Simulation summary

SrRh2SiGe [P4/nmm, #129] was studied in PBEsol, where its B0 equals 127 GPa.
Hf8NiCo3 [P4/mmm, #123] was studied in PET-OMat-S (machine-learned potential), where its B0 equals 126 GPa.
Within PET-MAD-S 1.6 (machine-learned potential), CsNa2VO4 [I-42m, #121] is found to have a B0 of 46 GPa.
Within PET-OMAD-S (machine-learned potential), CdHgZn2S4 [Aem2] is found to have a B0 of 67 GPa.
Hf4NbCrN6 [Amm2] was studied in PET-OMat-S (machine-learned potential), where its B0 equals 221 GPa.
Within MACE-MPA-0 (machine-learned potential), Gd2NiZn3 [Pmm2, #25] is found to have a B0 of 61 GPa.
NbV5C3 [P31m, #157] was studied in PBEsol, where its B0 equals 231 GPa.
Within r2SCAN, Au4CoGa [Cmmm, #65] is found to have a B0 of 142 GPa.